{"formula": "4H-SiC", "sg": "P6₃mc, hexagonal", "case": "Pt-on-Si substitution (PtSi), 4H polytype, charge 0, spin 1, on the hexagonal site of Si, about Cs symmetry, nucleus: C with 4 Si at 1.88 to 1.89 Å, 4.75 Å from the atom with the most spin, mean of 2 alike", "xc": "hybrid DFT (HSE06)", "remark": "the ground state is unsure", "principal ¹³C hyperfine value (smallest in size) [MHz]": 5.45, "principal ¹³C hyperfine value (middle in size) [MHz]": 5.48, "principal ¹³C hyperfine value (largest in size) [MHz]": 8.69, "core-polarization part of the isotropic ¹³C hyperfine coupling [MHz]": -0.94}